Computed values

Crystal	Case	Theory	Remark	Calculated forbidden energy gap of the dopant-free host [eV]
BAs (F-43m) with 6.25% of the As atoms replaced by Se (2.3×10²¹ cm⁻³)	periodically repeated neutral dopants, lattice constants fixed at the undoped r2SCAN values, no SOC	TASK on r2SCAN geometries	not checked against measurements	1.574